formula  space group  theory  remark  energy of mixing ΔE$_{mix}$ (reference states: Al$_{2}$TiO$_{5}$ and Ga$_{2}$TiO$_{5}$, both in space group Cmcm) [meV per atom]
orthorhombic TiGaAlO$_{5}$  Cmc2$_{1}$  r2SCAN-L  doubtful: it includes the strain energy of another functional's geometry  4.519